DFT results

In₆VGe₂O₉ (I4/mmm) was studied in PBE+U, where its total magnetic moment per atom equals 0.17 μB per atom.
Within PBEsol, BiRuAl₂O₆ (R3) (under an applied pressure of 5 GPa) is found to have a total magnetic moment per atom of 0.10 μB per atom.